formula	system	theory	remark	thermodynamic threshold energy at 0 K [eV]
gas-phase dissociative ionization e⁻ + VHEt3 → VEt3⁺ (rearranged) + H + 2 e⁻	-	ωB97M-V//ωB97X-D3(BJ)	not checked against measurements	8.46
gas-phase dissociative ionization e⁻ + Co(CO)2(NO)(py) → Co(CO)(NO)(py) + CO⁺ + 2 e⁻	py: pyridine	PBE0-D3(BJ)//ωB97X-D3(BJ)	not checked against measurements	15.25